Simulation summary

PBEsol (partly with r2SCAN force constants) + T-matrix and Boltzmann transport predicts that a chromium dopant on a gallium site in beta-gallium sesquioxide (octahedral Ga site, charge +1, 2 unpaired electrons, no free-carrier scattering, 1e20 defects/cm³, 300 K, relaxation-time approximation) (remark: the same calculation in r2SCAN missed its lab check on dopants that give free carriers; the defect's scattering is probably a little low; leaves out scattering by the defect's spin or reorientation; the change in the bonds probably reaches beyond the atoms calculated; sensitive to a small gap between the defect's levels) has a phonon frequency (below which 50% of the heat is carried) of 2.1 THz and a phonon mean free path (below which 50% of the heat is carried) of 74 nm.